Calculated properties

crystal & symmetry & system & theory & result \\
\hline
Ga$_2$V$_2$O$_7$ & C2/m & (010) facet, 12.8 Å thick & r²SCAN & mean nearest-neighbour distance 1.814 angstrom; film thickness measured between the outermost atomic centers 11.73 angstrom; minimum interatomic distance 1.725 angstrom \\
NiAl$_2$O$_4$ & I4$_1$/amd & point defect W$_{Ni}$, substituted fraction x = 1/4 & GGA-PBEsol & length of lattice vector a 5.738 angstrom; c lattice constant 8.185 angstrom; average nearest-neighbor distance at the 4-coordinate dopant site 1.942 angstrom; change in cell volume per atom 2.568 % \\